formula & space group & system & theory & E_vac − EF [eV] \\
\hline
(001)-oriented ordered Ta₀.₂Nb₀.₈ surface & I4/m & 9.8 Å thick film & LDA & 3.9 \\